Simulation summary

We ran HSE06 on r2SCAN geometries on an O atom (bonded to 2 In and 1 Ga; 3.98 Å from the defect) at interstitial H (charge +1; as a hydroxyl; nearest metals Ga at 2.4 Å, Ga at 2.6 Å, In at 2.7 Å, In at 2.8 Å and In at 2.8 Å) in glassy InGaZnO4 (remark: such values missed their lab check; a learned potential made the glass) and found that its quadrupole coupling C_Q of ¹⁷O is 3.73 MHz.